Computed values

We ran vdW-DF3-opt2 on Ag2AuTlTiS4 (P-42m, no. 111) and found that its enthalpy of formation is -0.6 eV/atom.

We ran r²SCAN on ReTiB2 (Amm2) and found that its enthalpy of formation is -0.8 eV/atom.

We ran GGA-PBEsol on RuCu5 (Cmmm, no. 65) and found that its enthalpy of formation is 0.2 eV/atom.

We ran GGA-PBEsol on MgZnCd2Te4 (Cm, no. 8) and found that its enthalpy of formation is -0.5 eV/atom.